DFT results

[harmonic transition-state theory on optB88-vdW//rev-vdW-DF2] surface reaction Mo(CH₂CHCHCH₂)₂_ads → Mo(CH₂CHCHCH₂)(CH₂CHCHCH)_ads + H_ads on single-crystal Mo(110) (remark: the same calculation in rev-vdW-DF2 missed its lab check on barriers; the barrier may be far too high, as the path may not begin at the reactant's lowest pose): base-10 logarithm of the forward reaction rate constant in s⁻¹ at 200 °C = 4.1, base-10 logarithm of the forward reaction rate constant in s⁻¹ at 300 °C = 5.7, base-10 logarithm of the forward reaction rate constant in s⁻¹ at 400 °C = 6.8, log10(k_rev/s⁻¹) at 300 °C, per site at unit coverages = 1.8